Simulation summary

## GaAl5P3As3 in P3m1, -2% equibiaxial strain in (0001)
LDA results
hole mass (harmonic mean over directions): 0.300 m_e
energy relative to the unstrained cell: 9.893 meV/atom
mean in-plane stress, positive in tension: -3.859 GPa

## PbCdSSe in R3m
LDA (VWN) results
hole mass (harmonic mean over directions): 0.509 m_e

## Cd3SeTe2 in Imm2, -1.5% equibiaxial strain in (010)
r2SCAN results
hole mass (harmonic mean over directions): 0.217 m_e
energy relative to the unstrained cell: 3.529 meV/atom
mean in-plane stress, positive in tension: -1.032 GPa

## LaSiGeNbO8 in I-4m2
LDA results
hole mass (harmonic mean over directions): 1.181 m_e

## BaCeNCl3 in Ima2, +3.6% equibiaxial strain in (001), other strain components zero
PBE results
remark: doubtful
hole mass (harmonic mean over directions): 3.709 m_e

## Y2GaAlO6 in P-6m2
RPBE results
hole mass (harmonic mean over directions): 1.204 m_e

## GeSi2N4 in Pm, -2.4% equibiaxial strain in (100), other strain components zero
GFN1-xTB (tight binding) results
hole mass (harmonic mean over directions): 2.033 m_e
energy relative to the unstrained cell: 17.82 meV/atom
mean in-plane stress, positive in tension: -10.58 GPa

## Cu4In3AlO8 in P2/m
LDA results
remark: doubtful
hole mass (harmonic mean over directions): 1.496 m_e